Simulation summary

Compound; Symmetry; System; Functional; Remark; Result
intermediate formed when PtF6 undergoes gas-phase ligand exchange with SiCl4 to yield PtClF5 and SiCl3F; -; triplet, whose only reacting bonds are the old Pt-F and the new Si-F; ωB97X-D3(BJ); -; "ΔS(298 K, 1 bar) relative to separated reactants -106.5 J/(mol K); Hirshfeld partial charge summed over the first reactant's atoms -0.31 e; net spin population on the first reactant fragment 1.00"
freestanding HfO2 thin film with (111) orientation and 5 cation layers derived from the R3 bulk structure; -; indexed on a 5.1 × 5.1 × 5.1 Å cell, with 2 × (O replaced by 2 F) on each face per 44 Å² cell, faces named by its polarization as cut; r2SCAN+rVV10; "not checked against measurements; the film left that phase as it relaxed, and what it became depends on the search"; "mean bond length of F bound to 1 cation at the polarization's positive face 1.89 angstrom; mean Bader atomic charge of F with cation coordination number 1 at the polarization's positive end face -0.67 e; average metal–fluorine bond distance for F bonded to 2 cations at the positively poled surface 2.13 angstrom; mean Bader charge qB of μ_2-F at the surface on the positive side of the polarization -0.75 e; average metal–oxygen bond distance for O bonded to 3 cations at the positively poled surface 2.09 angstrom; mean Bader charge qB of μ_3-O at the surface on the positive side of the polarization -1.30 e"
a single Cu adatom on Al(111) with Si in a quarter of its top layer; -; -; transition-state theory on r2SCAN+rVV10; "not checked against measurements; the adatom is metastable, as it's lower once it enters or rearranges the surface; it's partly embedded in the top layer; the added element's arrangement is assumed"; "site-to-site jump frequency per path along the easiest direction at 25 °C 340000 s⁻¹; site-to-site jump frequency per path along the easiest direction at 100 °C 9.2e+06 s⁻¹; site-to-site jump frequency per path along the easiest direction at 250 °C 3.9e+08 s⁻¹; site-to-site jump frequency per path along the easiest direction at 400 °C 3.1e+09 s⁻¹"
trimolybdenum silicide; No. 223; interstitial Ga diffusion; PBEsol on r2SCAN geometries; not checked against measurements; "3D migration barrier 1.19 eV; dissolution energy of Ga at the rate-limiting saddle point (reference: bulk gallium) 7.31 eV"
V_N + 2H defect close to the Si3N4/Si(001) interface; -; z = 0.3 Å into amorphous Si3N4, with z = 0 at interface 1; hybrid DFT (HSE06); one site in one model; spin-only total magnetic moment of the supercell, charge state +1 0.00 μ_B
(Al, W)-codoped t-Hf0.5Zr0.5O2 (P42/nmc) with dopants on 12.5% and 6.25% of cation sites, respectively; -; zero pressure, one Hf13Zr13Al4W2O64 SQS; DFT-PBEsol; "the same calculation in r2SCAN+rVV10 missed its lab check; the tetragonal cell is distorted, and is tetragonal only on average"; energy relative to the polar o-phase (Pca2_1) -45.2 meV per formula unit
a free-standing (010) film of 6 cation layers cut from antipolar orthorhombic (Pbca) Hf0.5Zr0.5O2; -; indexed on a 10.0 × 5.2 × 5.1 Å cell, Hf and Zr in alternate planes, at +3% biaxial strain, bare; r2SCAN+rVV10; "this method missed its lab check; it may have no barrier to the lower form; only metastable"; "interlayer relaxation between cation layers 1 and 2 relative to the bulk (numbered from the surface with the higher vacuum level) -1.1 %; interlayer relaxation between cation layers 2 and 3 relative to the bulk (numbered from the surface with the higher vacuum level) 3.2 %; interlayer relaxation between cation layers 3 and 4 relative to the bulk (numbered from the surface with the higher vacuum level) -0.5 %; interlayer relaxation between cation layers 4 and 5 relative to the bulk (numbered from the surface with the higher vacuum level) 3.6 %"
niobium disilicide; No. 180; La in solid solution, chemical-potential range limited by precipitation of the pure elements or by vacancies forming spontaneously, without other compounds as competing phases; DFT (r2SCAN); this method missed its lab check; "Nb-rich equilibrium activation enthalpy of diffusion via V_Si, with its most stable site as the zero of energy 1.35 eV; equilibrium activation energy for diffusion by the Si vacancy mechanism, relative to its most stable site (Si-rich limit) 3.71 eV"
elementary step Si3H8(ad) → SiH3SiH2(ad) + SiH3(ad) on HfSi(210) terminated by Si atoms (axis order b < c < a); -; -; optB88-vdW//rev-vdW-DF2; "not checked against measurements; an adsorbate has partly split"; energy change of the surface reaction, each species adsorbed on its own -0.57 eV
HfO2/SiO2 on Si0.75Ge0.25(001) strained to Si; -; "Si atom (bonded to 1 H at 1.48 Å, 2 Si at 2.34 to 2.36 Å and 1 Ge at 2.39 Å; bonded to the added H; 1.5 Å into the Si0.75Ge0.25 from the Si0.75Ge0.25/SiO2 interface at the channel's upper face) at a Si vacancy with added 3 H (charge 0; spin moment 1 μB; 2.9 Å into the Si0.75Ge0.25 from the Si0.75Ge0.25/SiO2 interface at the channel's upper face) in a stack"; PBEsol ΔSCF on HSE06 geometries; "atoms' shifts narrowly missed their lab check; one small model of the interface; the alloy is an ordered stand-in; the mean of any spin-split line; the frozen core made Si's shifts 12% too large in test molecules"; Si 2p CLS vs. the same atom with the defect absent -0.12 eV
MgF2(110); -; ligand transfer F* + SnCl4 → Cl* + SnFCl3, which hands Cl to a top Mg atom (originally bonded to 5 F), 1.58 nm² cell; r2SCAN+rVV10; the product has a lower form; zero-point energy correction to the reaction energy, from separated reactants to separated products 0.00 eV
molybdenum monophosphide; No. 187; Pt diffusing by the vacancy mechanism, on the Mo sublattice, in a pair with one Mo vacancy; RPBE on r2SCAN geometries; "not checked against measurements; a structure wasn't relaxed in its final electronic state; a saddle isn't fully relaxed; an upper bound; activation energies built on it missed their lab check"; "in-plane migration barrier, (001) plane 3.61 eV; upper bound on the 3D migration barrier 5.00 eV; maximum saddle-point energy of the dopant-moving jumps, with the lowest dopant–vacancy pair as zero 0.63 eV"